Calculations on AuMnO6Pa [P4_2nm, #102] with r2SCAN+U yield a magnitude of the Mn spin magnetic moment with spin-orbit coupling of 2.74 μ_B.
With r²SCAN, we obtain for ScZr2Al [P4/mmm] a bulk resistivity times mean free path along the axis where the product is largest of 14.4 ×10⁻¹⁶ Ω m².
Calculations on Ti4V2Ga3 [C2/m] with r²SCAN yield an average partial charge on titanium by Bader partitioning of 0.80 e, an average partial charge on vanadium by Bader partitioning of 0.24 e and an average partial charge on gallium by Bader partitioning of -1.22 e.
Calculations on K2TlCrBr6 [P21/c] with r2SCAN+U+rVV10 yield a formation energy of -1.37 eV/atom.
With r²SCAN, we obtain for LiEuGe2 [Pnma] an imaginary dielectric function ε_2 (interband only) at 0.5 eV of 28, an imaginary dielectric function ε_2 (interband only) at 0.75 eV of 20, an imaginary dielectric function ε_2 (interband only) at 1 eV of 14, an imaginary dielectric function ε_2 (interband only) at 1.25 eV of 12, an imaginary dielectric function ε_2 (interband only) at 1.5 eV of 11 and an imaginary dielectric function ε_2 (interband only) at 2 eV of 10.
Calculations on IrRuTe4 [P2/m, #10] with r²SCAN yield a bare plasma frequency ω_pl of 3.09 eV, an rms band velocity at the Fermi level of 3.71 ×10⁵ m/s, a bulk resistivity × electron mean free path of 20.3 ×10⁻¹⁶ Ω m², a minimum plasma frequency of 2.86 eV, a largest principal plasma frequency of 3.39 eV and a product of resistivity and electron mean free path along the most favourable axis of 18.3 ×10⁻¹⁶ Ω m².
With HSE, we obtain for SrLaCu2AmO6 [I4mm] a theoretical E_g^dir of 2.45 eV.
With r2SCAN+rVV10, we obtain for Cl6HPu [C2/c, #15] an average partial charge on plutonium by Bader partitioning of 2.26 e, an average partial charge on hydrogen by Bader partitioning of 0.43 e and an average partial charge on chlorine by Bader partitioning of -0.45 e.
With r²SCAN, we obtain for As2CuSr [P4/nmm, #129] a shortest Cu–As bond length of 2.45 Å, a nearest-neighbour As–As distance of 2.78 Å and a shortest Sr–As bond length of 3.16 Å.
Calculations on NiSb4Y2 [P-4m2, #115] with r2SCAN+rVV10 yield a total DOS at the Fermi energy calculated with SOC of 0.41 per eV per atom.
With r²SCAN, we obtain for La2IrSn3 [Cm] a shear modulus of 27.1 GPa, an elastic modulus of 72.2 GPa, a lateral contraction ratio ν of 0.33, a crystal density of 8.62 g/cm^3, a bulk modulus of 69.2 GPa and an elastic anisotropy index Aᵁ of 0.95.
With r²SCAN, we obtain for Pt9RhSn2 [P4/mmm, #123] a bare plasma frequency ω_pl of 3.58 eV, an rms band velocity at the Fermi level of 3.01 ×10⁵ m/s, a bulk resistivity × electron mean free path of 13.7 ×10⁻¹⁶ Ω m², a minimum plasma frequency of 2.65 eV, a largest principal plasma frequency of 3.97 eV and a product of resistivity and electron mean free path along the most favourable axis of 11.7 ×10⁻¹⁶ Ω m².